Calculated properties

| crystal | symmetry | case | functional | remark | net moment [μB/atom] |
|---|---|---|---|---|---|
| Co3RuNbTa | R3m | (11-20)-plane biaxial strain: +0.8% | DFT (PBEsol) | doubtful | 0.09 |